{"compound": "BeLi2Br4", "space_group": "I-42m, No. 121", "method": "r2SCAN+SOC", "computed minimum direct energy gap [eV]": 5.718}
{"compound": "YPt2Cu", "space_group": "I4/mmm, No. 139", "method": "HSE06", "remark": "doubtful: it includes the strain energy of another functional's geometry", "heat of formation [eV atom⁻¹]": -0.91}
{"compound": "Nb5VCN5", "space_group": "P3m1, No. 156", "method": "HSE06", "mean density of states in a window of roughly ±0.4 eV centred on EF [states/eV per atom]": 0.232}
{"compound": "PtPdAgMg", "space_group": "Pmmm, No. 47", "method": "vdW-DF2", "cell volume per atom [Å³ per atom]": 17.7}
{"compound": "Ba3Sr3As2PBr3", "space_group": "Cm", "system": "+3.6% biaxial strain in the (010) plane", "method": "SevenNet-0 (machine-learned potential)", "cell volume per atom [Å³ per atom]": 37.2}
{"compound": "Au2NiIn", "space_group": "I-4m2, No. 119", "system": "lattice fixed to that of Au2AgIn", "method": "r2SCAN", "mean density of states in a window of roughly ±0.2 eV centred on EF [states/eV per atom]": 0.460, "Fermi-surface average of vF [10⁵ m/s]": 6.910, "maximum local spin moment [Bohr magnetons]": 0.000, "Drude plasma energy ħω_p averaged over directions [eV]": 5.922, "bare in-plane plasma frequency ωp,ab [eV]": 5.241, "Drude plasma energy ħω_p along the c axis [eV]": 7.092}
{"compound": "Zr2TiS3H3Cl3", "space_group": "Cm, No. 8", "method": "HSE06+D3(BJ)", "computed energy gap [eV]": 2.43}
{"compound": "K2TlCl3", "space_group": "Immm", "system": "+0.5% biaxial strain in the (100) plane", "method": "SevenNet-0 (machine-learned potential)", "strain energy [meV per atom]": 0.134, "direction-averaged in-plane stress σip (positive for tension) [GPa]": 0.126}
{"compound": "Al3NP2", "space_group": "P-4m2, No. 115", "system": "ε_[001] = +1.5%, uniaxial", "method": "r2SCAN", "lattice constant a [angstrom]": 3.609, "c [angstrom]": 15.25, "theoretical density [g cm⁻³]": 2.624, "mean NN distance [angstrom]": 2.167, "min. N–1NN distance [angstrom]": 2.018, "maximum first-shell N–neighbour separation r_max [angstrom]": 2.022}
{"compound": "Sr3Al2SnGe", "space_group": "Imm2, No. 44", "method": "r2SCAN+SOC", "cell volume per atom [Å³ per atom]": 30.1}
{"compound": "Te4As3PI4", "space_group": "P3m1, No. 156", "system": "ε_[1-100] = +1.6%, uniaxial", "method": "r2SCAN+D3(BJ)", "mean lateral strain ε_lat [%]": -0.424}
{"compound": "Al2Si2O7", "space_group": "C2/m, No. 12", "method": "PBEsol", "harmonic mean of the directional hole effective masses [m_0]": 1.973, "Voigt–Reuss–Hill shear modulus [GPa]": 79.69, "Young's modulus E in the Hill approximation [GPa]": 211.0, "Poisson's ratio (Voigt–Reuss–Hill average)": 0.324, "speed of sound (longitudinal, polycrystalline) [km s⁻¹]": 9.449}
{"compound": "W2CuGa", "space_group": "Pmmm, No. 47", "method": "optPBE-vdW", "mean density of states in a window of roughly ±0.2 eV centred on EF [states/eV per atom]": 0.527}
{"compound": "ordered Ga0.75Al0.25Sb", "space_group": "P-43m, No. 215", "method": "PBEsol+D3(BJ)", "computed minimum direct energy gap [eV]": 0.531}
{"compound": "PtTiCuAl", "space_group": "P42/mmc, No. 131", "method": "HSE06", "computed energy gap [eV]": 0.00}
{"compound": "Y2Ti2SiGe", "space_group": "Imma, No. 74", "method": "vdW-DF3-opt1", "heat of formation [eV atom⁻¹]": -0.73}